According to r²SCAN, ScTi3C4 in Pm-3m has a volume of 11 Å³ per atom.
At the r²SCAN+rVV10 level, Th(TeO3)2 in P21/c shows a volume of 15 Å³ per atom.
At the r²SCAN+rVV10 level, CsInO in P3121 shows a volume of 30 Å³ per atom.
At the r²SCAN+U level, RaNiO(O2) in Cmc21 shows a volume of 17 Å³ per atom.
At the PBEsol level, CaAg5 in F-43m shows a volume of 19 Å³ per atom.
At the r²SCAN level, ZrTiNb2O6N2 in P-1 shows a volume of 13 Å³ per atom.
According to r²SCAN, BaEuF4 in R-3m has a volume of 18 Å³ per atom.
According to r²SCAN, SrCaTa3NbSi8O28 in P1 has a volume of 14 Å³ per atom.
According to PBEsol, Li2Y2MgHfZr3N8 in P3m1 has a volume of 12 Å³ per atom.
At the r²SCAN level, WRe3C2 in P-6m2 shows a volume of 12 Å³ per atom.
According to r²SCAN, Hf2Nb9Tc in P4/mmm has a volume of 18 Å³ per atom.
According to r²SCAN, MgGeP2 in P-4m2 has a volume of 22 Å³ per atom.